| crystal | symmetry | case | method | remark | ⁹¹Zr dipolar hyperfine term T (A∥ = a_iso + 2T) [MHz] |
|---|---|---|---|---|---|
| monoclinic ZrO2 | - | Va_Zr, charge -1, spin 1/2, about C1 symmetry, nucleus: Zr with 7 O at 2.04 to 2.39 Å, 3.34 Å from the atom with the most spin | DD-PBE0 on HSE06 geometries | the state is in doubt; the isotropic part lacks core polarization | -0.20 |
| HfZrO4 | Pc | H_i–H_i center, polar orthorhombic phase, Hf and Zr in alternate (001) planes, charge -1, spin 1/2, about C1 symmetry, nucleus: Zr with 7 O at 2.06 to 2.33 Å and 1 H at 2.22 Å, 3.71 Å from the atom with the most spin | DD-PBE0 on HSE06 geometries | hardly checked against measurements for such a metal; this charge is never the stable one; the orbital term is left out, and may be large; the isotropic part lacks core polarization | -6.29 |
| ZrSiO4 | I41/amd | Va_O, charge -1, spin 1/2, about Cs symmetry, nucleus: Zr with 7 O at 2.21 to 2.37 Å, with the most spin | r2SCAN on HSE06 geometries | hardly checked against measurements for such a metal; the orbital term is left out, and may be large; the isotropic part lacks core polarization; in a test radical the isotropic part was over 25% off the all-electron value | 18.8 |